Calculated properties

formula & space group & theory & magnetic moment per atom [Bohr magnetons per atom] \\
\hline
rhombohedral barium gadolinium lutetium oxide Ba$_3$Gd$_2$Lu$_2$O$_9$ & #146 & r2SCAN & 0.00 \\
tetragonal lithium magnesium bismuth telluride Li$_3$Mg$_2$BiTe$_2$ & #119 & r2SCAN & 0.00 \\
orthorhombic intermetallic ThNiSn & #62 & r2SCAN & 0.00 \\
tetragonal PaON & #129 & r2SCAN & 0.00 \\